First-principles data

r2SCAN with semicore states predicts that an O atom (bonded to 2 Ga and 1 Zn at 1.78 to 1.98 Å) in glassy InGaZnO4 (defect-free, quenched sample 8) (remark: such values missed their lab check; a learned potential made the glass) has an oxygen-17 quadrupolar coupling C_Q of 4.37 MHz.